Computed values

When the wet-etch step in which HF2⁻(aq) cleaves the Zn-O bond of Zn(OH)(H2O)2-OGa(OH)2(H2O) (a cluster standing in for IGZO, ITO or another oxide of In, Ga, Zn or Sn) (3 additional explicit waters, etchant concentration 1 mol/L, via initial coordination of the entering group to the metal) is calculated with ωB97M-V/SMD//B3LYP-D4 (remark: this method missed its lab check; another path, with a much lower barrier, may be taken instead; rough, as its top isn't a saddle; the metal has fewer neighbors than in many solids, so may react far more easily than its film; the metal may hold too few waters; ωB97M-V's barriers on metals are below measured ones; forms with a further bridge, which can be much lower, were left out), the gas-phase electronic energy component of the Gibbs free energy of activation at 25 °C is 4.4 kJ/mol, the solvation contribution to the Gibbs free energy of activation (implicit solvent, 25 °C) is 3.1 kJ/mol, the zero-point energy contribution to the Gibbs free energy of activation at 25 °C is 10.1 kJ/mol, the thermal enthalpy contribution to the Gibbs free energy of activation at 25 °C is -6.2 kJ/mol and the -TΔS term in the Gibbs free energy barrier at 25 °C is 13.0 kJ/mol.
We ran ωB97M-V/SMD//B3LYP-D4 on aqueous HF etching of the Si–Si bond in SiH(NH2)2-SiH3, a cluster model of Si-rich nitride (extra explicit waters: 3, etchant: 1 M, mechanism: associative) (remark: this method missed its lab check; probably overstates the barrier, as another protonated group would leave first) and found that its gas-phase electronic energy component of the Gibbs free energy of activation at 25 °C is 14.1 kJ/mol, its solvation contribution to the Gibbs free energy of activation (implicit solvent, 25 °C) is 39.4 kJ/mol, its zero-point energy contribution to the Gibbs free energy of activation at 25 °C is 1.1 kJ/mol, its thermal enthalpy contribution to the Gibbs free energy of activation at 25 °C is -4.9 kJ/mol and its -TΔS term in the Gibbs free energy barrier at 25 °C is 10.9 kJ/mol.
When the rupture of the Si–N linkage of the SiF2-NH moiety in a ring-shaped silicon nitride model cluster, SiF2NH(SiH2NH)3, by the HF2⁻ ion in water (extra explicit waters: 3, etchant: 1 M, mechanism: associative) is calculated with ωB97M-V/SMD//B3LYP-D4 (remark: this method missed its lab check; ωB97M-V's Si-N barriers are far below those from measured etch rates), the gas-phase electronic energy component of the Gibbs free energy of activation at 25 °C is -93.2 kJ/mol, the solvation contribution to the Gibbs free energy of activation (implicit solvent, 25 °C) is 58.5 kJ/mol, the zero-point energy contribution to the Gibbs free energy of activation at 25 °C is 10.2 kJ/mol, the thermal enthalpy contribution to the Gibbs free energy of activation at 25 °C is 2.1 kJ/mol and the -TΔS term in the Gibbs free energy barrier at 25 °C is 50.8 kJ/mol.
We ran ωB97M-V/SMD//B3LYP-D4 on the aqueous cleavage of the Si-B bond of SiH2(OH)-BH3⁻ (a cluster model of boron-doped silicon) by OH⁻ with N(CH3)4⁺ (3 additional explicit water molecules, 1 M preassociated etchant, direct pathway without adduct formation) (remark: this method missed its lab check) and found that its gas-phase electronic energy component of the Gibbs free energy of activation at 25 °C is 47.5 kJ/mol, its solvation contribution to the Gibbs free energy of activation (implicit solvent, 25 °C) is 44.6 kJ/mol, its zero-point energy contribution to the Gibbs free energy of activation at 25 °C is 0.6 kJ/mol, its thermal enthalpy contribution to the Gibbs free energy of activation at 25 °C is -1.5 kJ/mol and its -TΔS term in the Gibbs free energy barrier at 25 °C is 50.8 kJ/mol.
We ran ωB97M-V/SMD//B3LYP-D4 on acid hydrolysis of the Si–O bond in the low-k organosilicate cluster model Si(CH3)3-OH by aqueous H3O⁺ (reactants plus 3 explicit H2O, etchant conc. 1 M, direct non-adduct route) (remark: this method missed its lab check; a lower path may exist; probably too high, as the hydronium must stay beside the bond) and found that its gas-phase electronic energy component of the Gibbs free energy of activation at 25 °C is 7.1 kJ/mol, its solvation contribution to the Gibbs free energy of activation (implicit solvent, 25 °C) is 12.6 kJ/mol, its zero-point energy contribution to the Gibbs free energy of activation at 25 °C is 4.2 kJ/mol, its thermal enthalpy contribution to the Gibbs free energy of activation at 25 °C is 4.7 kJ/mol and its -TΔS term in the Gibbs free energy barrier at 25 °C is 38.2 kJ/mol.
When rupture of the silicon–oxygen bond of the low-k organosilicate model compound Si(CH3)(OH)2-OSiH3 by the HF2⁻ anion in an aqueous medium (extra explicit waters: 6, etchant: 1 M, mechanism: associative) is calculated with ωB97M-V/SMD//B3LYP-D4 (remark: this method missed its lab check), the gas-phase electronic energy component of the Gibbs free energy of activation at 25 °C is -17.6 kJ/mol, the solvation contribution to the Gibbs free energy of activation (implicit solvent, 25 °C) is 19.9 kJ/mol, the zero-point energy contribution to the Gibbs free energy of activation at 25 °C is 8.2 kJ/mol, the thermal enthalpy contribution to the Gibbs free energy of activation at 25 °C is -1.4 kJ/mol and the -TΔS term in the Gibbs free energy barrier at 25 °C is 56.3 kJ/mol.
We ran ωB97M-V/SMD//B3LYP-D4 on the rupture of the Si–N linkage upon H2PO4⁻ attack on Si(NH2)(OH)2–NHSiH3 (a molecular model of silicon nitride) in aqueous media (extra explicit waters: 3, etchant: 1 M, mechanism: associative) (remark: this method missed its lab check; probably overstates the barrier, as another protonated group would leave first; ωB97M-V's Si-N barriers are far below those from measured etch rates) and found that its gas-phase electronic energy component of the Gibbs free energy of activation at 25 °C is 60.2 kJ/mol, its solvation contribution to the Gibbs free energy of activation (implicit solvent, 25 °C) is -18.3 kJ/mol, its zero-point energy contribution to the Gibbs free energy of activation at 25 °C is -3.3 kJ/mol, its thermal enthalpy contribution to the Gibbs free energy of activation at 25 °C is -1.5 kJ/mol and its -TΔS term in the Gibbs free energy barrier at 25 °C is 1.9 kJ/mol.
We ran ωB97M-V/SMD//B3LYP-D4 on the aqueous cleavage of the Si-C bond of Si(OH)F2-CH3 (a cluster model of a low-k organosilicate) by water (helped by NH3) (3 further explicit waters, etchant at 1 mol/L, associative path) (remark: this method missed its lab check) and found that its gas-phase electronic energy component of the Gibbs free energy of activation at 25 °C is 81.4 kJ/mol, its solvation contribution to the Gibbs free energy of activation (implicit solvent, 25 °C) is 5.8 kJ/mol, its zero-point energy contribution to the Gibbs free energy of activation at 25 °C is 4.1 kJ/mol, its thermal enthalpy contribution to the Gibbs free energy of activation at 25 °C is -3.5 kJ/mol and its -TΔS term in the Gibbs free energy barrier at 25 °C is 60.1 kJ/mol.
We ran ωB97M-V/SMD//B3LYP-D4 on Ge-H bond cleavage in GeH(SiH3)2-H (SiGe cluster model) by aqueous NH2O⁻ (reactants plus 3 explicit H2O, etchant conc. 1 M, direct non-adduct route) (remark: this method missed its lab check; ωB97M-V's barriers for Ge and SiGe are far above those from measured etch rates) and found that its gas-phase electronic energy component of the Gibbs free energy of activation at 25 °C is 43.2 kJ/mol, its solvation contribution to the Gibbs free energy of activation (implicit solvent, 25 °C) is 35.8 kJ/mol, its zero-point energy contribution to the Gibbs free energy of activation at 25 °C is -6.4 kJ/mol, its thermal enthalpy contribution to the Gibbs free energy of activation at 25 °C is 2.6 kJ/mol and its -TΔS term in the Gibbs free energy barrier at 25 °C is 47.4 kJ/mol.
We ran ωB97M-V/SMD//B3LYP-D4 on the aqueous oxidation of the Si-Si bond of SiF3-SiH2BH3⁻ (a cluster model of boron-doped silicon) by peracetic acid (explicit solvation by 3 extra waters, 1 molar etchant, oxidation in more than one elementary step) (remark: this method missed its lab check) and found that its gas-phase electronic energy component of the Gibbs free energy of activation at 25 °C is 31.4 kJ/mol, its solvation contribution to the Gibbs free energy of activation (implicit solvent, 25 °C) is -19.8 kJ/mol, its zero-point energy contribution to the Gibbs free energy of activation at 25 °C is 3.1 kJ/mol, its thermal enthalpy contribution to the Gibbs free energy of activation at 25 °C is -2.4 kJ/mol and its -TΔS term in the Gibbs free energy barrier at 25 °C is 59.2 kJ/mol.
When the H3PO4-promoted aqueous-phase hydrolysis of the Si-N linkage in the SiF3-NHCH3 cluster representing SiCN (extra explicit waters: 3, etchant: 1 M, mechanism: associative) is calculated with ωB97M-V/SMD//B3LYP-D4 (remark: this method missed its lab check; ωB97M-V's Si-N barriers are far below those from measured etch rates), the gas-phase electronic energy component of the Gibbs free energy of activation at 25 °C is 3.9 kJ/mol, the solvation contribution to the Gibbs free energy of activation (implicit solvent, 25 °C) is 86.6 kJ/mol, the zero-point energy contribution to the Gibbs free energy of activation at 25 °C is -17.9 kJ/mol, the thermal enthalpy contribution to the Gibbs free energy of activation at 25 °C is 5.4 kJ/mol and the -TΔS term in the Gibbs free energy barrier at 25 °C is -16.3 kJ/mol.
We ran ωB97M-V/SMD//B3LYP-D4 on the aqueous cleavage of the Si-O bond of Si(OH)3-OSi(OH)3 (a cluster model of SiO2) by acid hydrolysis with H3O⁺ (6 further explicit waters, etchant at 1 mol/L, associative path) (remark: this method missed its lab check; a lower path may exist; probably too high, as the hydronium must stay beside the bond) and found that its gas-phase electronic energy component of the Gibbs free energy of activation at 25 °C is -8.2 kJ/mol, its solvation contribution to the Gibbs free energy of activation (implicit solvent, 25 °C) is 17.9 kJ/mol, its zero-point energy contribution to the Gibbs free energy of activation at 25 °C is 7.1 kJ/mol, its thermal enthalpy contribution to the Gibbs free energy of activation at 25 °C is -3.7 kJ/mol and its -TΔS term in the Gibbs free energy barrier at 25 °C is 62.7 kJ/mol.
When the oxidation of the Si-Si bond in the SiF3-Si(SiH3)(GeH3)2 cluster (a model for SiGe) by the HO2⁻ anion in aqueous medium (explicit solvation by 3 extra waters, 1 molar etchant, oxidation in more than one elementary step) is calculated with ωB97M-V/SMD//B3LYP-D4 (remark: this method missed its lab check), the gas-phase electronic energy component of the Gibbs free energy of activation at 25 °C is 8.3 kJ/mol, the solvation contribution to the Gibbs free energy of activation (implicit solvent, 25 °C) is 35.6 kJ/mol, the zero-point energy contribution to the Gibbs free energy of activation at 25 °C is -5.0 kJ/mol, the thermal enthalpy contribution to the Gibbs free energy of activation at 25 °C is -0.5 kJ/mol and the -TΔS term in the Gibbs free energy barrier at 25 °C is 1.1 kJ/mol.
When the aqueous oxidation of the Si-Si bond of Si(OSiH3)(SiH3)(OH)-SiH3 (a cluster model of silicon with oxygen) by peracetic acid (explicit solvation by 3 extra waters, 1 molar etchant, oxidation in more than one elementary step) is calculated with ωB97M-V/SMD//B3LYP-D4 (remark: this method missed its lab check), the gas-phase electronic energy component of the Gibbs free energy of activation at 25 °C is 18.3 kJ/mol, the solvation contribution to the Gibbs free energy of activation (implicit solvent, 25 °C) is -4.9 kJ/mol, the zero-point energy contribution to the Gibbs free energy of activation at 25 °C is 6.3 kJ/mol, the thermal enthalpy contribution to the Gibbs free energy of activation at 25 °C is -3.2 kJ/mol and the -TΔS term in the Gibbs free energy barrier at 25 °C is 63.3 kJ/mol.
We ran ωB97M-V/SMD//B3LYP-D4 on HF-assisted oxidation of Si(OSiH3)(SiH3)2-H at its Si-H bond by H2O2 in aqueous solution (Si native oxide cluster model) (microsolvated by 3 additional waters, 1 M etchant with its components preassociated, oxidation via a stepwise route) (remark: this method missed its lab check) and found that its gas-phase electronic energy component of the Gibbs free energy of activation at 25 °C is 66.9 kJ/mol, its solvation contribution to the Gibbs free energy of activation (implicit solvent, 25 °C) is 4.5 kJ/mol, its zero-point energy contribution to the Gibbs free energy of activation at 25 °C is -9.0 kJ/mol, its thermal enthalpy contribution to the Gibbs free energy of activation at 25 °C is -0.4 kJ/mol and its -TΔS term in the Gibbs free energy barrier at 25 °C is 53.1 kJ/mol.
When Nb–O bond cleavage in NbO(OH)2-ONbO(OH)2 (a cluster model of Nb2O5) by HF together with H3O⁺ in aqueous solution (extra explicit H2O: 3, etchant: 1 mol/L, preassociated, pathway: metal binds incoming ligand first) is calculated with ωB97M-V/SMD//B3LYP-D4 (remark: this method missed its lab check; the metal has fewer neighbors than in many solids, so may react far more easily than its film; the metal may hold too few waters; ωB97M-V's barriers on metals are below measured ones; forms with a further bridge, which can be much lower, were left out), the gas-phase electronic energy component of the Gibbs free energy of activation at 25 °C is -0.8 kJ/mol, the solvation contribution to the Gibbs free energy of activation (implicit solvent, 25 °C) is 51.4 kJ/mol, the zero-point energy contribution to the Gibbs free energy of activation at 25 °C is -10.2 kJ/mol, the thermal enthalpy contribution to the Gibbs free energy of activation at 25 °C is 0.2 kJ/mol and the -TΔS term in the Gibbs free energy barrier at 25 °C is -1.9 kJ/mol.
We ran ωB97M-V/SMD//B3LYP-D4 on the aqueous cleavage of the W-N bond of WO2(OH)-NHWO2OH (a cluster model of the oxidised surface of a nitride of W) by F⁻ (3 further explicit waters, etchant at 1 mol/L, a path on which the metal first binds the new group) (remark: this method missed its lab check; the metal has fewer neighbors than in many solids, so may react far more easily than its film; the metal may hold too few waters; ωB97M-V's barriers on metals are below measured ones; forms with a further bridge, which can be much lower, were left out) and found that its gas-phase electronic energy component of the Gibbs free energy of activation at 25 °C is 14.8 kJ/mol, its solvation contribution to the Gibbs free energy of activation (implicit solvent, 25 °C) is 22.1 kJ/mol, its zero-point energy contribution to the Gibbs free energy of activation at 25 °C is -3.5 kJ/mol, its thermal enthalpy contribution to the Gibbs free energy of activation at 25 °C is -1.8 kJ/mol and its -TΔS term in the Gibbs free energy barrier at 25 °C is 2.3 kJ/mol.